DFT results

Compound  Symmetry  System  Theory  Remark  Valence band maximum below the vacuum level [eV]
aluminium arsenate(100)  Cmmm  t_film = 6.0 Å  r2SCAN+rVV10  -  8.32
LaNiO6I  P312  (11-20) surface, 5.2 Å film  r2SCAN  -  6.29
scandium triiodide  -  yttrium-on-scandium substitution (Y_{Sc}) in a sheet, substitution level 1/8  LDA  -  6.53
ordered Cd0.8Zn0.2S0.8Te0.2(11-20)  R3m  t_film = 4.1 Å  PBEsol  -  5.87
magnesium tin oxide MgSnO2  Pmm2  two-dimensional (2D) nanosheet, layer count 1  LDA  doubtful  4.77
ordered Cd0.8Zn0.2Se0.2Te0.8(11-20)  R3m  t_film = 8.9 Å  vdW-DF3-opt2  -  5.50
BaZn2Sb2  P-3m1  (11-20) surface, 9.1 Å film  PBEsol  -  3.57
ordered Hf0.4Zr0.2Ti0.4S2  C2/m  two-dimensional (2D) nanosheet, 2L  rev-vdW-DF2  -  6.27
CaHgO2  P63/mmc  (11-20) surface, 3.6 Å film  r2SCAN  -  5.70
LiNbO3-type magnesium metatitanate(11-20)  R3c  t_film = 7.6 Å  HISS  -  8.70
zinc cadmium telluride Zn2CdTe3  Cmc21  (100) face, t_film = 13.1 Å  r2SCAN+rVV10  -  5.61
ordered Ga0.5Al0.5N(100)  Pca21  t_film = 10.9 Å  HSE06@PBE  -  6.52
Na3Sr2CaSb2Bi(010)  Amm2  t_film = 7.0 Å  r2SCAN  -  2.97
YLi2O6I(11-20)  R-3  t_film = 5.1 Å  SG4  -  5.98
cesium magnesium tin telluride Cs2MgSnTe4  I-42m  (100) face, t_film = 4.5 Å  PBEsol+D3(BJ)  -  5.02
MgHN(110)  Ama2  t_film = 5.3 Å  mBEEF  -  4.78